First-principles data

According to PBE0-D3(BJ)//ωB97X-D3(BJ), the gas-phase dissociative electron attachment e⁻ + HiPr-amd → CH3CHNC(CH3)NHCH(CH3)2 + CH3⁻ (parent molecule: N,N'-diisopropylacetamidine) (remark: not checked against measurements) has a 0 K thermochemical limit for the reaction of 3.07 eV.

At the B2GP-PLYP-D3(BJ)//ωB97X-D3(BJ) level, the gas-phase dissociative ionization e⁻ + AlCl2(OiPr) → AlCl2⁺ + OiPr + 2 e⁻ (remark: not checked against measurements) shows a 0 K thermochemical limit for the reaction of 12.75 eV.

At the PBE0-D3(BJ)//ωB97X-D3(BJ) level, the gas-phase dissociative ionization e⁻ + GaCl2(OiPr) → GaCl(OiPr)⁺ + Cl + 2 e⁻ (remark: not checked against measurements) shows a 0 K thermochemical limit for the reaction of 11.59 eV.

According to PBE0-D3(BJ)//ωB97X-D3(BJ), electron-impact ion-pair formation from gas-phase RuF(NH2) giving Ru(NH2)⁺ and F⁻ (remark: not checked against measurements) has a 0 K thermochemical limit for the reaction of 8.97 eV.

According to r2SCAN-D4//ωB97X-D3(BJ), the gas-phase ion-pair formation e⁻ + PMe2(NCO) → PMe2⁺ + NCO⁻ + e⁻ (remark: not checked against measurements) has a 0 K thermochemical limit for the reaction of 8.39 eV.

At the ωB97M-V//ωB97X-D3(BJ) level, the gas-phase dissociative electron attachment e⁻ + Ti(OMe)3 → Ti(OMe)2⁻ + OCH3 (remark: not checked against measurements) shows a 0 K thermochemical limit for the reaction of 3.96 eV.

At the r2SCAN-D4//ωB97X-D3(BJ) level, the gas-phase dissociative electron attachment e⁻ + GaCl2(Me-amd) → GaCl(Me-amd)⁻ + Cl (Me-amd: N,N'-dimethylacetamidinato) (remark: not checked against measurements) shows a 0 K thermochemical limit for the reaction of 2.73 eV.

At the ωB97M-V//ωB97X-D3(BJ) level, the gas-phase dissociative electron attachment e⁻ + HfF4(C2H4) → HfF4⁻ + C2H4 (remark: not checked against measurements) shows a 0 K thermochemical limit for the reaction of -0.02 eV.

According to r2SCAN-D4//ωB97X-D3(BJ), formation of a rearranged Si(CF3)⁺ ion via e⁻ + Si(CF3)F → Si(CF3)⁺ + F + 2e⁻ in the gas phase (remark: not checked against measurements) has a 0 K thermochemical limit for the reaction of 12.91 eV.

According to PBE0-D3(BJ)//ωB97X-D3(BJ), the process SiBr2I(g) + e⁻ → SiBr2(g) + I⁺(g) + 2e⁻ (remark: not checked against measurements) has a 0 K thermochemical limit for the reaction of 12.02 eV.

According to B2GP-PLYP-D3(BJ)//ωB97X-D3(BJ), the gas-phase dissociative ionization e⁻ + SeF → Se⁺ + F + 2 e⁻ (remark: not checked against measurements) has a 0 K thermochemical limit for the reaction of 12.97 eV.

At the r2SCAN-D4//ωB97X-D3(BJ) level, the gas-phase dissociative ionization e⁻ + CrS → Cr + S⁺ + 2 e⁻ (remark: not checked against measurements) shows a 0 K thermochemical limit for the reaction of 13.71 eV.

According to r2SCAN-D4//ωB97X-D3(BJ), the gas-phase dissociative electron attachment e⁻ + Si(nPr)Cl3 → SiCl3 + nPr⁻ (remark: not checked against measurements) has a 0 K thermochemical limit for the reaction of 3.74 eV.

According to CCSD(T)//ωB97X-D3(BJ), the gas-phase dissociative electron attachment e⁻ + SiCl2(OiPr) → SiCl(OiPr) + Cl⁻ (remark: not checked against measurements) has a 0 K thermochemical limit for the reaction of -0.88 eV.

At the ωB97M-V//ωB97X-D3(BJ) level, electron-impact cracking of PtO(OH)2 gas to Pt(OH)2⁺ + O + 2e⁻ (remark: not checked against measurements; a ground state's spin is unsure) shows a 0 K thermochemical limit for the reaction of 12.45 eV.

At the CCSD(T)//ωB97X-D3(BJ) level, the gas-phase dissociative electron attachment e⁻ + ZnMeF → ZnF⁻ + CH3 (remark: not checked against measurements) shows a 0 K thermochemical limit for the reaction of 1.40 eV.

At the ωB97M-V//ωB97X-D3(BJ) level, the gas-phase dissociative electron attachment e⁻ + CoCl2(PMe3) → CoCl(PMe3) + Cl⁻ (remark: not checked against measurements) shows a 0 K thermochemical limit for the reaction of -0.01 eV.

According to PBE0-D3(BJ)//ωB97X-D3(BJ), electron-impact cracking of FSO3H gas to SO2(OH)⁺ + F + 2e⁻ (parent molecule: fluorosulfonic acid) (remark: not checked against measurements) has a 0 K thermochemical limit for the reaction of 14.05 eV.

At the CCSD(T)//ωB97X-D3(BJ) level, electron-impact ion-pair formation from gas-phase RhH(CO)2 producing RhH(CO)⁻ and CO⁺ (remark: not checked against measurements) shows a 0 K thermochemical limit for the reaction of 14.29 eV.

At the B2GP-PLYP-D3(BJ)//ωB97X-D3(BJ) level, AlH3⁻ formation through loss of neutral CO in DEA to gaseous AlH3(CO) (remark: not checked against measurements) shows a 0 K thermochemical limit for the reaction of 0.15 eV.

At the PBE0-D3(BJ)//ωB97X-D3(BJ) level, electron-impact ion-pair formation from gas-phase PCl4 giving PCl3⁺ and Cl⁻ (remark: not checked against measurements) shows a 0 K thermochemical limit for the reaction of 7.21 eV.

According to r2SCAN-D4//ωB97X-D3(BJ), the gas-phase ion-pair formation e⁻ + AlCl3(SMe2) → AlCl2(SMe2)⁺ + Cl⁻ + e⁻ (remark: not checked against measurements) has a 0 K thermochemical limit for the reaction of 7.67 eV.

According to B2GP-PLYP-D3(BJ)//ωB97X-D3(BJ), the gas-phase dissociative electron attachment e⁻ + ReO2(NMe2) → ReO2⁻ + NMe2 (remark: not checked against measurements) has a 0 K thermochemical limit for the reaction of 2.29 eV.

According to r2SCAN-D4//ωB97X-D3(BJ), the gas-phase DEA reaction BClI + e⁻ → BI⁻ + Cl (remark: not checked against measurements) has a 0 K thermochemical limit for the reaction of 3.31 eV.